Simulation summary

Q: What does PBEsol give for the band of the bend of OH bonded to Si (mixed with the Si-O stretch of OH bonded to Si; motion of the slab's own bonds; the highest in wavenumber of 3 such; one mode per cell) at the reacting site after the step Ta-O-H* + HfCl4 → Ta-O-HfCl3* + HCl (earlier: TaCl5 binds at O-H and loses Cl as HCl, then H2O replaces the grafted group's Cl with OH, releasing HCl (four times)) on α-cristobalite SiO₂(101) slab bearing 4.9 single silanols (≡Si-OH) per square nanometer of surface (1.6 nm² cell) (remark: not checked against measurements; the product may have lower forms)?
A: The I_IR per cell (E ⊥ surface) is 120 km/mol.

Q: What does r²SCAN+rVV10 give for the band of the Hf-O stretch of O bonded to Hf and Si (mixed with the motion of the slab's own bonds; one mode per cell) at the reacting site after the step O-H* + HfCl4 → O-HfCl3* + HCl on fully OH-passivated Si(111) (one group on each first-layer atom) (1.2 nm² cell) (remark: not checked against measurements; an idealized termination; the product may have lower forms)?
A: The I_IR per cell (E ⊥ surface) is 2.6 km/mol.